r²SCAN+rVV10 gives Mg₅CrNi₂O₈ (P4/mmm, #123) a formation energy per atom of -2.4 eV atom⁻¹.
HSE06 gives CoRh4Ni2Cu (P4mm) (remark: doubtful) a formation energy per atom of -0.1 eV atom⁻¹.
WC gives Ba2Mg6In (P-3m1) a formation energy per atom of -0.1 eV atom⁻¹.
MACE-MPA-0 (machine-learned potential) predicts that Ni3PdSn3 (Cm) has a formation energy per atom of -0.2 eV atom⁻¹.
PET-OMat-S (machine-learned potential) predicts that Sn₄Zn₄Se₇Te (P3m1, #156) has a formation energy per atom of -0.4 eV atom⁻¹.
r²SCAN+rVV10 gives VMo2TaTe8 (P3m1) a formation energy per atom of -0.3 eV atom⁻¹.
LDA gives WCoFe₆ (Fmmm, #69) (remark: doubtful) a formation energy per atom of 0.0 eV atom⁻¹.
HSE06 predicts that FeNb₂O₆ (ferrous niobate) (P4₂/mnm, #136) has a formation energy per atom of -2.5 eV atom⁻¹.
SCAN+rVV10 predicts that ZrPt3SSe7 (Cm) (remark: doubtful: it includes the strain energy of another functional's geometry) has a formation energy per atom of -0.7 eV atom⁻¹.
PBEsol predicts that LaAu5 (F-43m) has a formation energy per atom of -0.5 eV atom⁻¹.
r2SCAN gives La2Ti2SiO9 (C2/m) a formation energy per atom of -3.6 eV atom⁻¹.
r2SCAN gives InGa₃Al₄N₂P₆ (Cm, #8) a formation energy per atom of -0.4 eV atom⁻¹.
When TiO2 (tetragonal (γ)) is measured, the formation enthalpy is -944 kJ/mol (298 K). PBEsol gives TiO₂ (titania) (I4₁/amd, #141) a formation energy per atom of -3.0 eV atom⁻¹.
r2SCAN predicts that Ti3NiTe6 (R-3) has a formation energy per atom of -0.7 eV atom⁻¹.
PET-OMat-S (machine-learned potential) predicts that Zn₂HgSe₂Te (Cm, #8) has a formation energy per atom of -0.5 eV atom⁻¹.
r²SCAN+SOC gives LiZrPd₂ (P6₃/mmc, #194) a formation energy per atom of -0.6 eV atom⁻¹.